Calculated properties

Task: estimate the rev-vdW-DF2 result for Si2 adsorbed on the Ni/Si-terminated NiSi(111) surface (remark: an adsorbate's atoms are at most weakly bonded to each other).
Answer: d_min(Si_ads-Si_surf) 2.38 angstrom, smallest bond length between Si of the adsorbate and Ni of the surface 2.50 angstrom and internal Si-Si bond length of the adsorbate 2.88 angstrom